Computed values

crystal; space group; case; functional; result
HfZr6CN6; Cm; -; DFT (PBE); electronic density of states near the Fermi level (within about 0.4 eV) 0.295 states/eV per atom
SrHfRu2Ge2; Pmn21; -1% uniaxial strain parallel to [010]; AM05; electronic density of states near the Fermi level (within about 0.4 eV) 0.600 states/eV per atom
MnFe2Co8Ni; Cmm2; -; DFT (PBE); "electronic density of states near the Fermi level (within about 0.4 eV) 1.198 states/eV per atom; spin polarisation of the electronic states near the Fermi level -43.50 %; largest single-site spin moment (m_max) 2.884 μB"
TaSi5C6; P3m1; -; rev-vdW-DF2; electronic density of states near the Fermi level (within about 0.4 eV) 0.152 states/eV per atom